{"compound": "ordered InAs0.25P0.75", "space_group": "P-43m, #215", "system": "point defect Al(i), ordered alloy, elemental reference states for all atomic chemical potentials", "method": "rev-vdW-DF2 with HSE06 band edges", "remark": "a lower state may be missing; not checked against measurements", "formation energy with the Fermi level at midgap [eV]": 1.57, "q minimizing the formation energy E_f(q) at E_F = E_g/2 above the VBM [e]": 2}